Formula; Symmetry; System; Method; Remark; Result
AgCd; Pm-3m; -; r²SCAN; "not checked against measurements; the lattice has imaginary phonons at 295 K in one or more functionals"; "open-sheet share of the Fermi surface area 86 %; closed hole pockets, proportion of FS area 14 %"
hexagonal VSi2; -; -; r²SCAN; not checked against measurements; "open-sheet share of the Fermi surface area 82 %; closed hole pockets, proportion of FS area 13 %; closed electron pocket share of the Fermi surface area 5 %"
hexagonal Pd5Ca; P6/mmm; -; r²SCAN; not checked against measurements; "open-sheet share of the Fermi surface area 90 %; closed hole pockets, proportion of FS area 8 %; closed electron pocket share of the Fermi surface area 2 %"
orthorhombic PtSi; Pnma; -; r²SCAN; "not checked against measurements; the lattice has imaginary phonons at 295 K in one or more functionals"; "open-sheet share of the Fermi surface area 51 %; closed electron pocket share of the Fermi surface area 49 %"
epsilon-Cu3Sn; Pmmn; with the a axis shorter than b; r²SCAN; not checked against measurements; "open-sheet share of the Fermi surface area 81 %; closed hole pockets, proportion of FS area 19 %"
orthorhombic Nb2B3; Cmcm; -; r²SCAN; not checked against measurements; "open-sheet share of the Fermi surface area 88 %; closed electron pocket share of the Fermi surface area 10 %; closed hole pockets, proportion of FS area 2 %"
PtAg3; Pm-3m; -; r²SCAN; not checked against measurements; "open-sheet share of the Fermi surface area 95 %; closed hole pockets, proportion of FS area 5 %"
Zr4Al3; P6/mmm; -; r²SCAN; not checked against measurements; "open-sheet share of the Fermi surface area 81 %; closed electron pocket share of the Fermi surface area 13 %; closed hole pockets, proportion of FS area 6 %"
CsCl-type AlSc; -; -; r²SCAN; not checked against measurements; "closed electron pocket share of the Fermi surface area 52 %; closed hole pockets, proportion of FS area 49 %"
theta-TaN; -; -; r²SCAN; not checked against measurements; "closed electron pocket share of the Fermi surface area 43 %; closed hole pockets, proportion of FS area 58 %"
cubic Ga2RhLi; Fm-3m; -; r²SCAN; not checked against measurements; "open-sheet share of the Fermi surface area 84 %; closed hole pockets, proportion of FS area 16 %"
fluorite-type In2Pt; -; -; r²SCAN; not checked against measurements; "open-sheet share of the Fermi surface area 86 %; closed hole pockets, proportion of FS area 14 %"